DFT results

PBEsol predicts that Al3P2Sb [Imm2] (at the lattice parameters of Al3P2As) has a mean distance to the nearest neighbour of 2.352 Å and a mean distance from the Sb site to its 4 nearest neighbours of 2.567 Å. PBEsol gives InSc3C [Pm-3m] (at the lattice parameters of Ti3InC) a mean distance to the nearest neighbour of 2.274 Å and a mean distance from the Sc site to its 2 nearest neighbours of 2.100 Å. PBEsol gives zinc-blende beryllium sulphide (+2.4% strain along [111], no Poisson relaxation) a mean distance to the nearest neighbour of 2.111 Å, a shortest distance from Be to its first shell of neighbours of 2.111 Å and a longest distance from Be to its first shell of neighbours of 2.137 Å. PBEsol gives C54-titanium disilicide (+1.5% strain along [010], no Poisson relaxation) a mean distance to the nearest neighbour of 2.526 Å, a shortest distance from Si to its first shell of neighbours of 2.519 Å and a longest distance from Si to its first shell of neighbours of 2.792 Å. PBEsol gives wurtzite mercuric telluride (at the lattice parameters of CdTe) a mean distance to the nearest neighbour of 2.810 Å and a mean distance from the Hg site to its 4 nearest neighbours of 2.812 Å. r2SCAN gives palladium(II) sulfide [P42/mmc] (at the lattice parameters of PtS) a mean distance to the nearest neighbour of 2.322 Å and a mean distance from the Pd site to its 4 nearest neighbours of 2.322 Å. PBEsol gives calcite-type scandium borate (at the lattice parameters of InBO3) a mean distance to the nearest neighbour of 1.549 Å and a mean distance from the Sc site to its 6 nearest neighbours of 2.166 Å. PBEsol predicts that MoVHfC2 [R3m] (at the lattice parameters of TiVMoC2) has a mean distance to the nearest neighbour of 2.071 Å and a mean distance from the Hf site to its 3 nearest neighbours of 2.159 Å.